Nd2Ni2Al (Immm), (100) surface, 4.1 Å film; DFT-PBEsol; surface energy: 1.21 J/m²
Au5Zn4Al intermetallic (P4/mmm, #123), (110) surface plane, film 6.7 angstroms in thickness; WC (remark: doubtful); density of states within about 0.2 eV of the Fermi energy: 0.293 states/eV per atom
Ti2Ru intermetallic (Cmcm, #63), (110) surface plane, film 8.9 angstroms in thickness; DFT-HSE06 (remark: doubtful: it includes the strain energy of another functional's geometry); surface energy: 2.70 J/m²
calcium copper nickel arsenide (Ca2Cu3NiAs4) (P-4m2, #115), neutral As vacancy (site 3 of 3), 30-atom supercell; DFT-r2SCAN; density of states within about 0.4 eV of the Fermi energy: 0.440 states/eV per atom
HfTiAsP (P-3m1, #164); DFT-PBEsol; density of states within about 0.2 eV of the Fermi energy: 0.287 states/eV per atom; Hill-averaged shear modulus G_H: 85.66 GPa; Young's modulus E in the Hill approximation: 214.1 GPa; stiffness matrix element C11: 216.2 GPa; stiffness matrix element C12: 94.80 GPa; stiffness matrix element C13: 104.6 GPa
BaBiS2F (P4/nmm, #129), (101) surface plane, film 11.8 angstroms in thickness; DFT-PBEsol; surface energy: 0.53 J/m²
Pt2NiCu2Al7 intermetallic (Cm, #8), neutral Al on the Cu site (next to 5 Al and 3 Ni), 36-atom supercell; r2SCAN+rVV10+SOC (remark: doubtful); density of states within about 0.4 eV of the Fermi energy: 0.406 states/eV per atom
NiHg4 intermetallic (Im-3m, #229), neutral Ni vacancy, 25-atom supercell; DFT-HSE06; density of states within about 0.4 eV of the Fermi energy: 0.304 states/eV per atom